Computed values

4H-carborundum, carbon-site boron (B_C), 4H polytype, charge 0, spin 1/2, on the quasi-cubic site of C, about C1 symmetry, nucleus: C with 4 Si at 1.87 to 1.89 Å, 3.07 Å from the atom with the most spin | HSE06 | smallest-magnitude principal component of the carbon-13 HFC tensor 0.21 MHz | intermediate-magnitude principal value of the ¹³C hyperfine tensor 0.66 MHz | largest-magnitude principal value of the ¹³C hyperfine tensor 8.54 MHz | core polarisation term of the ¹³C isotropic HFCC -2.98 MHz